α-In2Se3/α-In2Se3 bilayer (top layer fourfold side down, bottom layer fourfold side up) undergoing interlayer translation from AcBbA BcCaB to AcBbA CaAbC, at -2% biaxial strain, sites lettered from the bottom, anions in capitals by r2SCAN+rVV10 (remark: not checked against measurements; a layer's own planes slip at some shifts, so it may keep its form only by symmetry; a change to the β form may be easier than sliding) → sliding activation barrier Ea 17.34 meV per unit cell, lateral sliding barrier divided by the in-plane cell area 1.285 meV/Å²
antiparallel bilayer of CdI2-type ZnCl2 on H-MoTe2 sliding from AbA BaC to AbA CbA stacking, sites lettered from the bottom, anions in capitals, strained to a common lattice by r2SCAN+rVV10 (remark: not checked against measurements) → sliding energy barrier from AbA BaC stacking 14.35 meV per unit cell, sliding energy barrier per unit area from AbA BaC stacking 1.328 meV/Å², sliding barrier (out of AbA CbA stacking) 6.46 meV per unit cell